DFT results

| compound | space group | case | functional | strain perpendicular to the (0001) plane [%] |
|---|---|---|---|---|
| ordered Mg₀.₅Zn₀.₅O | P3m1 | +2% biaxial strain parallel to (0001) | GGA-PBEsol | -2.613 |
| ScZnAlO4 | R3m | -1% biaxial strain in the (0001) plane | GGA-PBEsol | 0.860 |